DFT results

compound; symmetry; case; functional; remark; result
platinum ruthenium nickel silicide PtRuNi2Si4; Pm, #6; -; PET-OMat-S (machine-learned potential); -; average volume per atom 13.3 Å^3/atom
In5Al2SbAs6; Imm2; -; PET-OMAD-S+D3(BJ) (machine-learned potential); -; lowest zone-center optical phonon frequency (negative if imaginary) 29.84 cm^-1
BaFe2ZrO6; P4/mmm; -; rigid-ion Morse (force field); -; "elastic stiffness c11 221.3 GPa; elastic stiffness c12 191.4 GPa; elastic stiffness c13 97.93 GPa; elastic stiffness c33 312.0 GPa; elastic stiffness c44 -161.5 GPa"
ZnSnPAs; Pmm2; +1% uniaxial strain along [010], other dimensions held; revPBE+D3(BJ); -; "E(ε) − E(0) 0.901 meV/atom; uniaxial stress σ (positive in tension) 1.251 GPa"
GeSi9; R3m, #160; -; PET-OMAD-S (machine-learned potential); -; lowest zone-center optical phonon frequency (negative if imaginary) 64.14 cm^-1
tungsten molybdenum oxide W3MoO12; Pmm2, #25; -; PBEsol; doubtful; directional harmonic mean hole mass ⟨1/m_h*⟩⁻¹ 1.626 m0
La-Co-Ga compound LaCo5Ga; P6_3/mmc, #194; -; PBE; -; average volume per atom 14.3 Å^3/atom
h-boron nitride; P6_3/mmc, #194; under +3.38% shear between [11-20] and [1-100]; GFN1-xTB (tight binding); -; CBM effective mass 0.72 m0
terbium praseodymium chromium phosphide TbPrCr7P4; Pmn2_1, #31; -; PBE; -; average volume per atom 14.9 Å^3/atom
P2TeSe; R-3m, #166; -; optB88-vdW; -; average volume per atom 22.1 Å^3/atom
lead cadmium selenide PbCd3Se4; R3m, #160; -; LDA; -; CBM effective mass 0.20 m0
Ni2GeSi; P2_1, #4; -; r2SCAN; -; average volume per atom 12.0 Å^3/atom